Computed values

Task: estimate the DD-RSH-CAM result for Co in an interstitial position (Co_{i}) in zinc telluride.
Answer: distance from the Co atom to its nearest neighbour, Te (charge +2) 2.59 Å, distance from the Co atom to its nearest neighbour, Zn (charge +1) 2.74 Å, distance from the Co atom to its nearest neighbour, Zn (charge 0) 2.62 Å and distance from the Co atom to its nearest neighbour, Zn (charge -1) 2.48 Å